Calculated properties

SnHfCa2O6 (space group #12); DFT-LDA (remark: without LO-TO splitting); highest zone-center phonon: 788 cm-1